According to ωB97M-V//r2SCAN+rVV10, H$_2$S/hydroxylated bixbyite Y$_2$O$_3$(111), bridging OH density 3.1 nm⁻² (coverage 0.52 per nm², reacted: split into SH (on Y) and H (on O), 1 S-H bond opened) (remark: not checked against measurements; other products may be lower) has a reactive adsorption energy relative to the gas-phase molecule (negative = exothermic) of -2.10 eV.